compound; space group; system; theory; remark; result
AcAgTeO6; #149; -; LAK; -; density of states within about 0.2 eV of the Fermi level 0.914 states/eV per atom
Co4PtPd2Ni3; #99; at p = 15 GPa; DFT (PBEsol); -; "density of states within about 0.2 eV of the Fermi level 1.250 states/eV per atom; spin polarisation near the Fermi level -68.58 %; largest spin moment on one atom 1.806 μB"
SrPbBi2; #123; -; WC; -; "density of states within about 0.2 eV of the Fermi level 0.600 states/eV per atom; mean Fermi velocity 6.750 10⁵ m/s"
Hf3SiO; #63; -; r2SCAN meta-GGA; -; density of states within about 0.2 eV of the Fermi level 0.259 states/eV per atom
V2GaC MAX phase; -; -; HSE06 hybrid DFT; -; "density of states within about 0.2 eV of the Fermi level 0.421 states/eV per atom; shear modulus (Hill average) 140.3 GPa; Young's modulus (Hill average) 342.0 GPa; elastic constant C11 377.3 GPa; elastic constant C12 83.67 GPa; elastic constant C13 139.4 GPa"
BaHgGe; #194; -; HSE06 hybrid DFT; doubtful; density of states within about 0.2 eV of the Fermi level 0.040 states/eV per atom
W2ReSSe5; Cm; -1.5% biaxial strain in the (001) plane; r2SCAN+D3(BJ); -; "density of states within about 0.2 eV of the Fermi level 0.381 states/eV per atom; energy relative to the unstrained cell 4.654 meV/atom; mean in-plane stress, positive in tension -2.762 GPa"
MoFeGaC; #164; -; HISS; -; "density of states within about 0.2 eV of the Fermi level 0.252 states/eV per atom; spin polarisation near the Fermi level -2.96 %; largest spin moment on one atom 2.731 μB"
Ca2RuCoSn4; #38; +1.5% equibiaxial strain in (001); DFT (PBEsol); doubtful; density of states within about 0.2 eV of the Fermi level 0.526 states/eV per atom
LaSnO; #129; -; HSE06 hybrid DFT; -; density of states within about 0.2 eV of the Fermi level 0.184 states/eV per atom
Sn5C4O; #71; -; DFT (PBEsol); -; density of states within about 0.2 eV of the Fermi level 0.144 states/eV per atom
TaRu; #123; uniaxial strain ∥ [001]: -0.75%; DFT (PBEsol); -; "density of states within about 0.2 eV of the Fermi level 0.991 states/eV per atom; mean Fermi velocity 4.887 10⁵ m/s; energy relative to the unstrained cell 0.563 meV/atom; uniaxial stress, positive in tension -1.237 GPa"
HgGeBi2; #122; uniaxial strain ∥ [110]: +1.6%; mBEEF; -; density of states within about 0.2 eV of the Fermi level 0.180 states/eV per atom
PbHgTe2; #12; -; r2SCAN meta-GGA; -; density of states within about 0.2 eV of the Fermi level 0.267 states/eV per atom
PdPt2AsTe; #11; -; r2SCAN meta-GGA; -; density of states within about 0.2 eV of the Fermi level 0.452 states/eV per atom
NbRu3; #139; uniaxial strain ∥ [001]: -3.6%; r2SCAN+rVV10; -; "density of states within about 0.2 eV of the Fermi level 1.039 states/eV per atom; mean Fermi velocity 4.558 10⁵ m/s; energy relative to the unstrained cell 15.38 meV/atom; uniaxial stress, positive in tension -8.752 GPa"
HfTiMo2N2; #6; sheared by +4.5% between the [001] and [010] axes; DFT (PBEsol); -; "density of states within about 0.2 eV of the Fermi level 0.453 states/eV per atom; energy relative to the unstrained cell 13.11 meV/atom; shear stress 7.410 GPa"
TaRh; #129; -; r2SCAN+SOC; -; density of states within about 0.2 eV of the Fermi level 0.841 states/eV per atom
C11b Cr2Al; -; at p = 4 GPa; HSE06 hybrid DFT; -; "density of states within about 0.2 eV of the Fermi level 0.455 states/eV per atom; mean Fermi velocity 5.027 10⁵ m/s"
Zr8W; #139; -; HSEsol; -; density of states within about 0.2 eV of the Fermi level 1.213 states/eV per atom
UNi4Zn; F-43m; +1.6% biaxial strain in the (001) plane; HSE06 hybrid DFT; -; density of states within about 0.2 eV of the Fermi level 0.618 states/eV per atom
Mn7Pb; #225; -; TM; -; "density of states within about 0.2 eV of the Fermi level 1.114 states/eV per atom; spin polarisation near the Fermi level -52.69 %; largest spin moment on one atom 3.781 μB"
Zr3PdNiCuAl3; #174; -; r2SCAN+rVV10; -; density of states within about 0.2 eV of the Fermi level 0.536 states/eV per atom
Sr4InSi3; #25; -; DFT (PBEsol); -; density of states within about 0.2 eV of the Fermi level 0.339 states/eV per atom
RuCo2CuAl4; I4/mmm; -0.75% biaxial strain in the (001) plane; MS-PBEl; -; density of states within about 0.2 eV of the Fermi level 0.266 states/eV per atom
PtCu6; #148; in the unit cell of NiCu6; optB88-vdW; -; density of states within about 0.2 eV of the Fermi level 0.282 states/eV per atom
MgTaRh2; #225; -; DFT (PBEsol); -; "density of states within about 0.2 eV of the Fermi level 0.752 states/eV per atom; mean Fermi velocity 3.112 10⁵ m/s; elastic constant C11 192.3 GPa; elastic constant C12 211.7 GPa; elastic constant C44 92.45 GPa"
NbWMoSe6; #8; (010) plane strained biaxially by -3%, remaining dimensions unchanged; HSE06+D3(BJ); -; density of states within about 0.2 eV of the Fermi level 0.331 states/eV per atom
TiAl3N4; Pm-3m; -; DFT (PBEsol); -; density of states within about 0.2 eV of the Fermi level 0.168 states/eV per atom
NbNi2; #227; -; DFT (PBEsol); -; density of states within about 0.2 eV of the Fermi level 1.680 states/eV per atom
Nb2NiBi; #11; +1% equibiaxial strain in (010); AM05; -; density of states within about 0.2 eV of the Fermi level 0.842 states/eV per atom
Ti4AuAsN2; #187; -; DFT (PBEsol); -; density of states within about 0.2 eV of the Fermi level 0.479 states/eV per atom